Calculated properties

Q: What does PBEsol+DMFT give for YMn2Si2 in Fmmm, #69?
A: The largest long-lived d-shell local moment in the paramagnetic state is 2.107 μ_B and the largest instantaneous d-electron local moment is 2.716 μ_B.

Q: What does r2SCAN give for Lu2AsBi in R-3m, #166 (remark: without LO-TO splitting)?
A: The ω_max(Γ) is 168 cm^-1.

Task: estimate the rVV10 result for MoSnS2Se2 in Pm, #6 (remark: without LO-TO splitting).
Answer: ω_max(Γ) 362 cm^-1

Task: estimate the PBEsol result for KRb3Pd2H4 in Amm2, #38 (-0.8% [010] uniaxial strain).
Answer: lowest zone-centre optic mode frequency (negative when imaginary) 35.87 cm^-1

Task: estimate the PBEsol result for Zr2TeS in Pmc21.
Answer: enthalpy of formation -1.20 eV per atom

Task: estimate the PBEsol result for W2SiGe in P2/m.
Answer: bulk modulus B_0 216 GPa

Q: What does r2SCAN give for Nb3CO2 in Amm2, #38?
A: The density of electronic states g(E) within roughly 0.4 eV on either side of the Fermi level is 0.381 states/eV per atom and the highest phonon frequency at q = 0 for the cell used in the calculation is 701.0 cm^-1.

Task: estimate the MACE-MPA-0 (machine-learned potential) result for Cd6STe5 in C2/m, #12.
Answer: bulk modulus B_0 42 GPa

Q: What does mBEEF give for SrCaGaSbO6 in I-4, #82?
A: The enthalpy of formation is -2.47 eV per atom.

Task: estimate the HSE06 result for ordered Sc0.5In0.5N in P-4m2, #115 (-1.5% [001] uniaxial strain).
Answer: calculated minimum vertical band gap 2.963 eV

Task: estimate the r2SCAN result for CuGaBr4 in C2, #5.
Answer: static relative permittivity 5.3

Q: What does r2SCAN give for TiAu2Zn in P4/mmm (on the lattice of ScAu2Zn)?
A: The (ρλ)_avg over directions is 10.78 10⁻¹⁶ Ω m², the in-plane ρ_0 × λ (⊥ c) is 10.77 10⁻¹⁶ Ω m² and the (ρλ)_c is 10.79 10⁻¹⁶ Ω m².

Q: What does WC give for Ca2MgTe3 in P-3m1?
A: The effective mass of electrons is 0.39 m_e.

Task: estimate the WC result for MnIrPtAl in F-43m, #216.
Answer: enthalpy of formation -0.57 eV per atom

Q: What does HSE06 give for chalcostibite CuSbS2 (-2.4% biaxial strain parallel to (001))?
A: The longest center-to-vertex distance in the Cu coordination polyhedron is 2.325 Å and the strain perpendicular to the (001) plane is 1.991 %.

Q: What does PBEsol give for Sr3Ga2O6 in I4/mmm (remark: without LO-TO splitting)?
A: The ω_max(Γ) is 640 cm^-1.

Task: estimate the PBEsol result for NaAgTiF6 in P312.
Answer: mean atomic volume 14.8 Å^3/atom

Q: What does DSH give for Mg2Hg4SeS5 in Cm, #8?
A: The calculated band-gap energy is 1.84 eV.

Task: estimate the PET-OMat-S (machine-learned potential) result for Al5P2As2N in R3m.
Answer: bulk modulus B_0 82 GPa

Q: What does r2SCAN+D3(BJ) give for Y2Br4ICl in Cm (remark: without LO-TO splitting)?
A: The ω_max(Γ) is 249 cm^-1.

Q: What does LDA give for Co2Si in Fm-3m, #225 (+2% biaxial strain parallel to (001))?
A: The lowest zone-centre optic mode frequency (negative when imaginary) is 237.7 cm^-1.

Task: estimate the PET-OMat-S+D3(BJ) (machine-learned potential) result for MgGa2Se4 in R-3m, #166.
Answer: bulk modulus B_0 30 GPa

Task: estimate the AM05 result for CaYZn4 in F-43m, #216 (remark: doubtful: it includes the strain energy of another functional's geometry).
Answer: enthalpy of formation -0.31 eV per atom

Q: What does WC give for ordered Si0.5Ge0.375Sn0.125 in Cm, #8 (-3% biaxial strain in (001), no Poisson relaxation)?
A: The density of electronic states g(E) within roughly 0.2 eV on either side of the Fermi level is 0.060 states/eV per atom.